Computed values

atomic N adsorbed on Ru(0001), with a quarter layer of O in hcp hollows (2×2), coverage of 0.99 nm⁻² by RPBE -> shortest interfacial N-Ru bond, adsorbate N to substrate Ru 1.89 Å